First-principles data

[PBE0] zincblende gallium phosphide (space group #216): computed band gap Eg = 2.98 eV; vs expt.: band gap 2.3 eV (zinc-blende, indirect)